## In3GaPSb2As (Pmm2)
PBE0 results
remark: doubtful: it includes the strain energy of another functional's geometry
energy of mixing ΔE_mix (reference states: In3GaPAs3 and In3GaPSb3, both in space group Pmm2): 26.29 meV atom⁻¹